Computed values

Compound	Space group	Case	Theory	Computed E_gap [eV]	measured
AgGa	R-3m	on the lattice of AgAl	DFT-PBEsol	0.00	-
Rb2O6IBr	R3m	+0.5% biaxial strain in the (10-10) plane	DFT-r2SCAN	3.83	-
lead cadmium zinc selenide (PbCd₂ZnSe₄)	#156	under an applied pressure of 6 GPa	HSE06@PBE	1.64	-
indium aluminum phosphide (InAlP₂)	#156	-	HSE06@PBE	2.17	Al0.5In0.5P (alloy, F-43m): smallest direct gap 2.61 eV (film, 6e+17 carriers per cm³, p-type cladding layer in laser structure, photoreflectance)
GeSc₂S₄	-	two-dimensional crystal	DFT-r2SCAN	0.53	-
FeB-type titanium monosilicide	-	-	optB88-vdW	0.00	band gap 0 eV (metallic, no gap)
C₇Si₅	#5	-	DFT-r2SCAN	0.29	-
Sn₂GeSiO₈	#6	-	revTPSS	1.69	-
MgCd₂SeTe₂	#156	-0.8% uniaxial deformation along [11̄00]	BLYP	0.60	-
copper gallium tungsten oxide (CuGaW₂O₈)	#3	-3.6% uniaxial deformation along [001]	DFT-r2SCAN	0.73	-
trigonal Se	P3121	-	DFT-PBE	1.00	band gap 1.8 eV (0 K)
silver indium tin antimonide (Ag₃In₃SnSb)	#6	+2.4% (010) biaxial strain	PBE+SOC	0.00	-